Simulation summary

Task: estimate the DFT-PBEsol result for Ag3Pt3La2 [Amm2, no. 38] (with the lattice vectors of La2Pt3Hg3).
Answer: calculated band gap 0.00 eV

Task: estimate the evGW0@r²SCAN result for AsNS2Cl6 [Immm, no. 71].
Answer: calculated band gap 3.86 eV